DFT results

[r2SCAN+D3(BJ)] Bi₆TeS₅Se₃, 2D sheet (remark: doubtful: it includes the strain energy of another functional's geometry): alloy formation energy referenced to the corresponding Bi₂Te₂Se and Bi₂S₂Se sheets = -8.632 meV/atom